Calculated properties

According to rev-vdW-DF2, SnTeSe in P3m1, #156 has a computed energy band gap of 0.00 eV.
According to optB88-vdW, VMo3B4 in Cmc21 (Cmc21 order with 50% unlike pairs) has a computed energy band gap of 0.00 eV.
According to LDA (VWN), 1T-NbSe2 has a computed energy band gap of 0.00 eV. Measurements on NbSe2 (P63/mmc) find a band gap of 0 eV (a metal, no gap).
According to DFT-HSE06, SrNiCuAu in Pm, #6 (-0.5% biaxial strain in the (100) plane) has a computed energy band gap of 0.00 eV.